We ran r2SCAN meta-GGA on a neutral V_Ag center in Au₃Ag in Cmmm (cell size N_atoms = 32) and found that its average outward displacement of the defect's nearest neighbors is -0.044 Å and its maximum displacement of a host atom from its unrelaxed position is 0.079 Å.

We ran r2SCAN meta-GGA on the (110) surface of Fe8Zn in I4/mmm (11.9 Å film) and found that its mean density of states in a window of roughly ±0.2 eV centred on EF is 0.713 states/eV per atom, its spin polarisation near the Fermi level is -58.95 % and its maximum site-projected spin moment is 3.039 μB.

When Ca₃Y₃AsP₂S₃ in Cm is calculated with HSE06 hybrid DFT (remark: doubtful), the electron band mass is 0.30 m₀.

We ran HSEsol on hexagonal tantalum disilicide (11-20) (slab thickness = 7.9 Å) and found that its work function is 4.36 eV. When TaSi2 (P6222) is measured, the work function is 4.71 eV (298 K).

We ran SevenNet-0 (machine-learned potential) on Hf₂CrB₆ in P6/mmm and found that its bulk modulus K is 189 GPa.

We ran r2SCAN meta-GGA on a neutral V_Sr center in Sr₂RhCoSi₂ in P-4m2 (24-atom supercell, referenced to the pure elements) and found that its formation enthalpy is 2.56 eV.

We ran GGA-PBEsol on a neutral V_Pt center (site 3 of 4) in Pt₉Pd₂Zn in P4/mmm (cell size N_atoms = 48) and found that its mean density of states in a window of roughly ±0.4 eV centred on EF is 1.190 states/eV per atom.

We ran r2SCAN meta-GGA on η-uranium trioxide (100) (slab thickness = 10.4 Å) and found that its E_vac − E_VBM is 7.25 eV.

We ran mBEEF on MnAlTe₄ in P2/m and found that its magnetic moment per atom is 0.45 Bohr magnetons per atom.

When a neutral V_N center (site 1 of 3) in Sr₂LaNbN₄ in Pmn2₁ (32-atom supercell, referenced to the pure elements) is calculated with GGA-PBEsol, the formation enthalpy is 3.41 eV.

When Y₃Co₂Zn in P4/mmm is calculated with PET-OMat-S (machine-learned potential), the shear modulus (VRH average) is 28.05 GPa, the Hill Young's modulus EH is 74.05 GPa, the elastic tensor component C11 is 118.4 GPa, the elastic tensor component C12 is 46.50 GPa, the elastic tensor component C13 is 52.21 GPa and the elastic tensor component C33 is 84.32 GPa.

We ran vdW-DF2 on BeZnGe₂N₄ in Ama2 and found that its hole effective mass (harmonic mean over directions) is 0.656 m₀.